At the DFT-r2SCAN level, an O atom (bonded to 2 Ga and 2 Zn; 3.88 Å from the defect) at an O vacancy holding two H (charge 0; as two H on metals; the missing O was bonded to 3 In and 1 Ga; nearest metals Ga at 1.7 Å, In at 2.1 Å, In at 2.3 Å, In at 2.6 Å and Zn at 3.4 Å) in amorphous InGaZnO4 (remark: such values missed their lab check; a learned potential made the glass; the sign means little, as η is near 1) shows a quadrupole coupling C_Q of ¹⁷O of -2.89 MHz and a field-gradient asymmetry η of 0.98.

At the LAK on r2SCAN geometries level, an O atom (bonded to 2 Ga and 1 Zn; 3.10 Å from the defect) at an O vacancy holding one H (charge +1; as H on metal; the missing O was bonded to 3 Ga; nearest metals Ga at 1.7 Å, Ga at 2.0 Å, Ga at 2.2 Å, Ga at 3.5 Å and Ga at 3.5 Å) in amorphous mixed oxide of indium, gallium and zinc in the atomic proportions 1:3:2 (remark: such values missed their lab check; a learned potential made the glass) shows a quadrupole coupling C_Q of ¹⁷O of 5.65 MHz.